Simulation summary

gaseous GeF(hmds), name: (bis(trimethylsilyl)amido)fluorogermanium | ωB97X-D3(BJ) | net atomic charge of germanium in the Hirshfeld scheme 0.39 e | net atomic charge of fluorine in the Hirshfeld scheme -0.25 e | summed Hirshfeld atomic charges of the bis(trimethylsilyl)amido ligand -0.14 e